Within r²SCAN+rVV10, against HSE06's band edges, H_i in Zn4SiTe6 (P-42m) is found to have a depth of the donor charge transition level from the CBM of 0.68 eV, an acceptor CTL w.r.t. VBM of 0.87 eV and a min(ET − EV, EC − ET) for the deepest defect level of 0.68 eV.